DFT results

Formula; Case; Functional; Remark; Result
(101) surface of α-cristobalite SiO2 with Si-CH3 groups at a coverage of 4.9 nm⁻²; "O atom (in O3; bonded to O, and to C of the surface) of reacted O3 (turned into CH3O3 (with CH3 from the slab, on Si)), θ = 0.61 nm⁻²"; HSE06 ΔSCF on r2SCAN+rVV10 geometries; "its lab check passed, but had no case like this; other products may be lower; less sure, as electrons probably drifted into a level that the hole pulls down"; "O 1s binding energy (referenced to the vacuum level of the adsorbate-free surface, calibrated to one measured line) 539.10 eV; oxygen 1s core-electron binding energy shift (ΔCEBE) from the same level in the substrate 2.36 eV"
pristine TiN (100) facet; O atom (bonded to S, and to Ti of the surface) of intact adsorbed MeSO3H, θ = 0.86 nm⁻²; RPBE ΔSCF on r2SCAN+rVV10 geometries; "its lab check passed, but had no case like this; at best metastable, as a reacted form is lower"; O 1s core-electron binding energy (CEBE) from EF on a scale anchored to one measured line 533.88 eV
bare β-Si3N4 (0001) surface; O atom (bonded to 2 Si of the surface) of reacted O3 (split into O (on Si) and O2 (on N and Si)), θ = 0.67 nm⁻²; PBEsol ΔSCF on r2SCAN+rVV10 geometries; "its lab check passed, but had no case like this; the surface is metastable, as it has a lower form; other products may be lower"; O 1s binding energy (referenced to the vacuum level of the adsorbate-free surface, calibrated to one measured line) 537.31 eV
bare α-Al2O3(0001); "surface O atom (bonded to 2 Al, and to Si of the adsorbate; 0.2 Å above the adsorbate-free surface's top heavy atom) beside reacted SiMeCl3 (split into CH3Cl2Si (on Al and O) and Cl (on Al)), coverage 0.73 per nm²"; HSE06 ΔSCF on r2SCAN+rVV10 geometries; "its lab check passed, but had no case like this; other products may be lower"; "O 1s binding energy (referenced to the vacuum level of the adsorbate-free surface, calibrated to one measured line) 537.24 eV; oxygen 1s core-electron binding energy shift (ΔCEBE) from the same level in the substrate 2.01 eV"
bare anatase TiO2(101); "O atom (in MoO2; bonded to Mo, and to Ti of the surface) of the adsorbed product of the step MoO2Cl* → MoO2* + Cl* (earlier: MoO2Cl2 dissociates at its bond to Cl), coverage 0.86 per nm²"; HSE06 ΔSCF on r2SCAN+rVV10 geometries; "its lab check passed, but had no case like this; the product may have lower forms"; "O 1s binding energy (referenced to the vacuum level of the adsorbate-free surface, calibrated to one measured line) 535.89 eV; oxygen 1s core-electron binding energy shift (ΔCEBE) from the same level in the substrate 0.25 eV"
aminated monoclinic HfO2(001), with 3.8 bridging NH2 and 3.8 bridging OH per nm²; "surface O atom (bonded to 2 Hf, and to Mo of the adsorbate; 0.4 Å below the adsorbate-free surface's top heavy atom) beside the adsorbed product of the step N-H* + MoO2Cl2 → N-MoO2Cl* + HCl, coverage 0.95 per nm²"; HSE06 ΔSCF on r2SCAN+rVV10 geometries; "its lab check passed, but had no case like this; the surface is metastable, as it has a lower form; the product may have lower forms"; "O 1s binding energy (referenced to the vacuum level of the adsorbate-free surface, calibrated to one measured line) 535.06 eV; oxygen 1s core-electron binding energy shift (ΔCEBE) from the same level in the substrate 0.37 eV"
Si0.5Ge0.5(100)-p(2×2) (clean, asymmetric-dimer model); O atom (bonded to H and C, and to Si of the surface) of intact adsorbed MeOH, θ = 0.82 nm⁻²; HSE06 ΔSCF on r2SCAN+rVV10 geometries; "one random arrangement of the alloy; less sure, as electrons probably drifted into a level that the hole pulls down"; O 1s binding energy (referenced to the vacuum level of the adsorbate-free surface, calibrated to one measured line) 539.69 eV
W(110)/a-SiO2/W(110) (+1.8 O/nm²); "O atom (bonded to 1 Si at 1.65 Å and 3 W at 2.17 to 2.25 Å; 1.4 Å outside the electrode's outer plane) in a stack"; LAK ΔSCF on r2SCAN geometries; "atoms' shifts narrowly missed their lab check; one small model of the interface; the stack has a lower, rebuilt form; the oxide's binding energies are probably too high"; BE(O 1s) from the Fermi level after calibration against a single measured line 532.27 eV
dimerized Si(100) (2×1) fully covered by NH2/H pairs, one per dimer, with the NH2 groups in line along one side of the row; "O atom (in C5H8O2; bonded to H and C; accepting an H bond from N, donating an H bond to O) of reacted acetylacetone (enol) (inserted into a surface Si-Si bond), θ = 0.85 nm⁻²"; r2SCAN ΔSCF on r2SCAN+rVV10 geometries; other products may be lower; O 1s binding energy (referenced to the vacuum level of the adsorbate-free surface, calibrated to one measured line) 537.19 eV
Ru(0001), with a quarter layer of O in hcp hollows (2×2); O atom (bonded to C, and to Ru of the surface) of intact adsorbed acetic acid, coverage 0.99 per nm²; r2SCAN ΔSCF on r2SCAN+rVV10 geometries; -; O 1s core-electron binding energy (CEBE) from EF on a scale anchored to one measured line 532.13 eV
amorphous InGaZnO4 bearing 6.9 OH groups per square nanometer; "surface O atom (bonded to Ga and In, and to Al of the adsorbate; 1.2 Å below the adsorbate-free surface's top heavy atom) beside the adsorbed product of the step O-AlMe2* + H2O → O-AlMe(OH)* + CH4 (earlier: AlMe3 monomer binds at O-H and loses Me as CH4), θ = 0.86 nm⁻²"; PBEsol ΔSCF on r2SCAN+rVV10 geometries; "its lab check passed, but had no case like this; one small patch, and a learned potential made the glass; the surface is metastable, as it has a lower form; the product may have lower forms"; "O 1s binding energy (referenced to the vacuum level of the adsorbate-free surface, calibrated to one measured line) 535.44 eV; oxygen 1s core-electron binding energy shift (ΔCEBE) from the same level in the substrate 0.80 eV"
Ir(111), with a quarter layer of O in fcc hollows (2×2); "surface O atom (bonded to 3 Ir, and to Hf of the adsorbate; 0.1 Å above the adsorbate-free surface's top heavy atom) beside intact adsorbed HfCl4, coverage 0.98 per nm²"; RPBE ΔSCF on r2SCAN+rVV10 geometries; its lab check passed, but had no case like this; O 1s core-electron binding energy (CEBE) from EF on a scale anchored to one measured line 530.54 eV
bare NiAl(110); "O atom (in C5O5W; bonded to C, and to Al of the surface) of reacted W(CO)6 (split into C5O5W (on Al and Ni) and CO (on Ni)), coverage 1.08 per nm²"; r2SCAN ΔSCF on r2SCAN+rVV10 geometries; "its lab check passed, but had no case like this; other products may be lower"; O 1s core-electron binding energy (CEBE) from EF on a scale anchored to one measured line 531.78 eV
hydroxylated w-ZnO(0001) with a bridging OH coverage of 5.6 nm⁻²; "surface O atom (bonded to H and 2 Zn; accepting an H bond from O; 0.1 Å above the adsorbate-free surface's top heavy atom) beside reacted HF (split into F (on Zn) and H (on O)), θ = 0.92 nm⁻²"; r2SCAN ΔSCF on r2SCAN+rVV10 geometries; "its lab check passed, but had no case like this; the slab has an unscreened polarization field; the slab's own field lowers the top's lines by roughly 0.2 eV against the substrate's; other products may be lower"; "O 1s binding energy (referenced to the vacuum level of the adsorbate-free surface, calibrated to one measured line) 534.72 eV; oxygen 1s core-electron binding energy shift (ΔCEBE) from the same level in the substrate 1.45 eV; initial-state component of the O 1s binding energy shift with respect to the substrate line 0.36 eV"
orthorhombic Hf0.5Zr0.5O2 between W(001) electrodes with 6.0 more O per nm²; "O atom (bonded to 2 Hf at 2.06 to 2.18 Å and 1 W at 2.09 Å; 2.0 Å from the defect's centre; 2.1 Å into the orthorhombic Hf0.5Zr0.5O2 from the electrode's outer plane that the polarization points away from) at an O vacancy (3.9 Å into the orthorhombic Hf0.5Zr0.5O2 from the electrode's outer plane that the polarization points away from) in a stack"; r2SCAN ΔSCF; "atoms' shifts narrowly missed their lab check; one small model of the interface; the stack has a lower, rebuilt form; includes a wider rearrangement of the stack; the oxide's binding energies are probably too high"; BE(O 1s) from the Fermi level after calibration against a single measured line 530.05 eV
monoclinic HfO2(001) between Ti3AlC(001) electrodes; "O atom (bonded to 3 Hf at 2.05 to 2.19 Å and 1 La at 2.55 Å; bonded to the added La; 4.2 Å into the monoclinic HfO2(001) from the electrode's outer plane) at La on Hf's site (2.8 Å into the monoclinic HfO2(001) from the electrode's outer plane) in a stack"; LAK ΔSCF on r2SCAN geometries; "atoms' shifts narrowly missed their lab check; one small model of the interface; the stack's own moments are left out; the oxide's binding energies are probably too high"; BE(O 1s) from the Fermi level after calibration against a single measured line 531.61 eV
dimerized Ge(100) (2×1) fully covered by OH/H pairs, one per dimer, with the OH groups in line along one side of the row; "surface O atom (bonded to Ge, and to B of the adsorbate; level with the adsorbate-free surface's top heavy atom) beside the adsorbed product of the step O-H* + BCl3 → O-BCl2* + HCl, θ = 0.78 nm⁻²"; r2SCAN ΔSCF on r2SCAN+rVV10 geometries; "its lab check passed, but had no case like this; the product may have lower forms"; O 1s binding energy (referenced to the vacuum level of the adsorbate-free surface, calibrated to one measured line) 536.39 eV
bare (111)-oriented aluminum surface; "O atom (bonded to O, and to Al of the surface; one of 2 alike) of intact adsorbed O3, θ = 0.91 nm⁻²"; RPBE ΔSCF on r2SCAN+rVV10 geometries; "its lab check passed, but had no case like this; at best metastable, as a reacted form is lower"; O 1s core-electron binding energy (CEBE) from EF on a scale anchored to one measured line 530.71 eV
bare (111)-oriented copper surface; "O atom (in OH; bonded to H, and to 2 Cu of the surface) of reacted H2O2 (split into 2 × OH (on Cu)), θ = 1.14 nm⁻²"; r2SCAN ΔSCF on r2SCAN+rVV10 geometries; other products may be lower; O 1s core-electron binding energy (CEBE) from EF on a scale anchored to one measured line 530.54 eV
bare RuAl(110); O atom (bonded to H and C) of intact adsorbed hexafluoroacetylacetone (enol), coverage 1.00 per nm²; PBEsol ΔSCF on r2SCAN+rVV10 geometries; its lab check passed, but had no case like this; O 1s core-electron binding energy (CEBE) from EF on a scale anchored to one measured line 532.77 eV
amorphous HfO2 between TiN(001) electrodes with 5.2 more O per nm²; "O atom (bonded to 4 Hf at 2.19 to 2.32 Å; 3.4 Å from the defect's centre; 4.9 Å into the amorphous HfO2 from the electrode's outer plane) at N on O's site (2.1 Å into the amorphous HfO2 from the electrode's outer plane) in a stack"; r2SCAN ΔSCF; "atoms' shifts narrowly missed their lab check; one small model of the interface; the stack has a lower, rebuilt form; the oxide's binding energies are probably too high"; BE(O 1s) from the Fermi level after calibration against a single measured line 530.07 eV
monoclinic HfO2(010) between W(110) electrodes; "O atom (bonded to 3 Hf at 2.04 to 2.33 Å and 1 W at 2.06 Å; 2.1 Å into the monoclinic HfO2(010) from the electrode's outer plane) in a stack"; PBEsol ΔSCF on r2SCAN geometries; "atoms' shifts narrowly missed their lab check; one small model of the interface; the oxide's binding energies are probably too high"; BE(O 1s) from the Fermi level after calibration against a single measured line 530.98 eV
Mo(110), with half a layer of O in threefold hollows (2×1); "surface O atom (bonded to 3 Mo, and to Hf of the adsorbate; 0.2 Å above the adsorbate-free surface's top heavy atom; one of 2 alike) beside intact adsorbed HfI4, coverage 0.89 per nm²"; RPBE ΔSCF on r2SCAN+rVV10 geometries; its lab check passed, but had no case like this; O 1s core-electron binding energy (CEBE) from EF on a scale anchored to one measured line 530.96 eV
nitrided SiO2 on Si0.75Ge0.25(110) strained to Si; mean line of the regular O atoms inside the amorphous SiO2 in a stack; r2SCAN ΔSCF on HSE06 geometries; one small model of the interface; oxygen 1s core-electron binding energy (ref. Si0.75Ge0.25 VBM, single-line experimental calibration) 532.56 eV